When GaAlAs2 [P3m1] is calculated with LDA, the computed minimum direct band gap is 0.552 eV.
When ZnBeS2 [R3m, no. 160] (uniaxially strained by +1.5% along [0001]) is calculated with HSE06@PBE, the computed minimum direct band gap is 4.394 eV.
We ran PBE+rVV10L on AlBNAs [R3m, no. 160] (uniaxially strained by -3% along [0001]) and found that its computed minimum direct band gap is 0.776 eV.
When AlBP2 [P-4m2] (at 5 GPa) is calculated with HSEsol, the computed minimum direct band gap is 1.279 eV.